## GdZrO4 (No. 2)
r2SCAN meta-GGA results
volumetric mass density: 6.29 g/cm^3
energy relative to the most stable decomposition products: 71 meV per atom
atomisation energy per atom: 6.89 eV/atom